[r²SCAN+rVV10] Rb2Sn2S3 (I213), (100) surface: specific surface energy = 0.29 J m⁻²
[r²SCAN] hexagonal Ru7B3 (P63mc): calculated band gap = 0.00 eV [experiment: band gap 0 eV (a metal, no gap)]
[r²SCAN] FeCoNi2 (F-43m): elastic shear modulus = 53 GPa, modulus of elasticity in tension = 147 GPa
[r²SCAN] (11-21) trigonal V4S7 surface (P-3): specific surface energy = 0.45 J m⁻²
[r²SCAN+U] trigonal Ba10HgPtV6O24 (P3m1): volume per atom = 17.2 Å3/atom
[HSE] orthorhombic NaZnSnAs (P212121): calculated direct gap Eg^dir = 0.81 eV
[r²SCAN] (21-31) rhombohedral Pd2H3 surface (R-3c): specific surface energy = 0.49 J m⁻²
[r²SCAN] (121) tetragonal Mo2B surface (I4/m): specific surface energy = 3.29 J m⁻²
[r²SCAN] tetragonal Ga4Al (I4/m): theoretical density = 5.86 g/cm^3, energy above the lowest-energy combination of other phases = 135 meV/atom, atomization energy per atom = 2.85 eV/atom, D(EF) = 0.37 per eV per atom
[Boltzmann equation in PET-MAD, on a structure that the potential relaxed and DFT didn't] orthorhombic MgZnBe3S5 (Imm2), temperature: 300, grain: 20: mean phonon thermal conductivity κph at 300 K from the Peierls-Boltzmann equation with a learned interatomic potential = 22.45 W m⁻¹ K⁻¹, highest principal lattice thermal conductivity at 300 K from the Peierls–Boltzmann equation with a machine-learned force field = 28.04 W m⁻¹ K⁻¹, lowest directional lattice thermal conductivity at 300 K from the Boltzmann transport equation with a machine-learning interatomic potential = 11.90 W m⁻¹ K⁻¹, lattice thermal conductivity anisotropy ratio κ_max/κ_min at 300 K (BTE, machine-learned potential) = 2.36, mean phonon thermal conductivity κph at 300 K for isotopically pure material (Boltzmann transport, machine-learned force field) = 23.63 W m⁻¹ K⁻¹, mean ratio of phonon linewidth to phonon frequency at 300 K from the Boltzmann equation with MLIP force constants = 0.62 %
[r²SCAN+U] columbite-type NiNb2O6: K0 = 166 GPa
[HSE] monoclinic BaLa2Nb2WO12 (C2/c): calculated band gap = 5.22 eV